We ran PET-OMat-S (machine-learned potential) on a free-standing 2D crystal of In₅GaTe₂Se₄ and found that its mixing enthalpy ΔH_mix with respect to In₅GaSe₆ and In₅GaTe₆ in the same 2D structure is 8.763 meV atom⁻¹.
When a free-standing 2D crystal of In₅GaTe₅Se is calculated with SCAN (remark: doubtful: it includes the strain energy of another functional's geometry), the mixing enthalpy ΔH_mix with respect to In₅GaSe₆ and In₅GaTe₆ in the same 2D structure is 14.89 meV atom⁻¹.